Simulation summary

With hybrid DFT (HSE06), we obtain for Mn_Hf in hafnon (HfSiO4) (charge -1, spin 2, about C2v symmetry) a sum of Hf atomic spin populations of 0.01 electrons, a sum of Mn atomic spin populations of 3.83 electrons, a sum of O atomic spin populations of 0.15 electrons and a sum of Si atomic spin populations of 0.01 electrons. With PBEsol on HSE06 geometries, we obtain for the (Si_Hf–N_O) defect complex in ordered Hf0.5Zr0.5O2 in Pc (polar orthorhombic phase, Hf and Zr in alternate (001) planes, charge 0, spin 1/2, on the O site with 2 Hf and 1 Zr at a mean 2.11 Å, about C1 symmetry) (remark: this charge is never the stable one) a sum of Hf atomic spin populations of 0.01 electrons, a sum of N atomic spin populations of 0.76 electrons, a sum of O atomic spin populations of 0.24 electrons, a sum of Si atomic spin populations of -0.01 electrons and a sum of Zr atomic spin populations of 0.00 electrons. Calculations on the (W_Hf–S_O) defect complex in monoclinic HfO2 in P21/c (charge +1, spin 1/2, on the O site with 4 Hf at a mean 2.20 Å, about C1 symmetry) with r²SCAN on HSE06 geometries yield a sum of Hf atomic spin populations of 0.06 electrons, a sum of O atomic spin populations of 0.19 electrons, a sum of S atomic spin populations of 0.04 electrons and a sum of W atomic spin populations of 0.72 electrons.